With PBE+rVV10L, we obtain for alpha-magnesium (biaxially strained by +3% in the (10-10) plane) (remark: doubtful) an average vF of 9.633 10⁵ m/s and a strain energy per atom of 4.394 meV/atom.